Simulation summary

With rev-vdW-DF2, we obtain for solid Ru(C9H5F3N3)2(CO)2 (C9H5F3N3 has SMILES FC(F)(F)c1cc(-c2ccccn2)[n-]n1) (molecular crystal, orthorhombic, Pbca, Z = 8) (remark: this method missed its lab check on differences between like compounds; this functional's sublimation energies depend on the pseudopotentials) a magnitude of the static lattice energy (vibrations neglected) of 170.4 kJ/mol, a sublimation enthalpy at 298 K, estimated as the static lattice energy magnitude minus 2RT of 165.4 kJ/mol, a rigid-molecule static sublimation energy (in-crystal molecular geometry) of 179.4 kJ/mol and an energy change on relaxing an isolated molecule from its crystal geometry of -9.0 kJ/mol.

With detailed balance with unit sticking on optB88-vdW//rev-vdW-DF2, we obtain for RuCl4* on Al/Ru-terminated RuAl(110) (remark: the same calculation in rev-vdW-DF2 missed its lab check on binding energies) a lg(k_des/s⁻¹) at T = 200 °C of -43.0, a lg(k_des/s⁻¹) at T = 300 °C of -32.4 and a lg(k_des/s⁻¹) at T = 400 °C of -24.9.

With PBEsol ΔSCF on r²SCAN+rVV10 geometries, we obtain for a C atom (bonded to 3 H and Si) of intact adsorbed SiMe(NMe2)3 on Cu(111) (clean surface) (at a coverage of 1.14/nm²) (remark: its lab check passed, but had no case like this; the hole is probably overscreened in this small cell) a C 1s core-level binding energy relative to E_F (calibrated against one experimental peak) of 284.65 eV.

Calculations on Cl2 oxidation of the Si–H bond in Si(OSiH3)3-H in water (cluster model of native oxide on Si) (single-step oxidation in 1 M etchant, 3 extra water molecules treated explicitly) with ωB97M-V/C-PCM//B3LYP-D4 (remark: this method missed its lab check; the change with temperature is unreliable) yield a per-bond log10 TST rate (rate in s⁻¹) for 1 M etchant at T = 80 °C of 3.2.